DFT results

Q: What does r2SCAN+rVV10 give for the (100) surface plane of tetragonal As1 Co1 Li1 (space group P4/nmm) (9.4 Å thick film) (remark: doubtful: it includes the strain energy of another functional's geometry)?
A: The surface energy is 1.37 J/m².

Task: estimate the MACE-MPA-0 (machine-learned potential) result for the (11-20) surface of MgZnO2 (space group P3m1) (8.2 Å film).
Answer: surface energy 1.14 J/m²

Q: What does DFT-PBEsol give for the (001) surface of CdSe2O5 (space group C2/c) (13.1 Å film)?
A: The surface energy is 0.21 J/m².

Q: What does DFT (r2SCAN) give for the (001) surface of CoAl2 (space group I4/mmm) (12.4 Å film)?
A: The surface energy is 1.82 J/m².

Task: estimate the DFT-PBEsol result for the (010) surface plane of orthorhombic Al2 Co1 Ni2 Ti1 (space group Amm2) (8.3 Å thick film).
Answer: surface energy 1.86 J/m²

Task: estimate the DFT (r2SCAN) result for the (010) surface of MgCd3S4 (space group P21/m) (7.6 Å film) (remark: doubtful: it includes the strain energy of another functional's geometry).
Answer: surface energy 0.75 J/m²

Q: What does DFT (r2SCAN) give for the (001) surface plane of pyrite CoS2 (8.1 Å thick film) (remark: doubtful: it includes the strain energy of another functional's geometry)?
A: The surface energy is 0.45 J/m².

Task: estimate the DFT (r2SCAN) result for the (100) surface plane of orthorhombic Ge1 O4 Si1 (space group Cmmm) (12.3 Å thick film).
Answer: surface energy 1.33 J/m²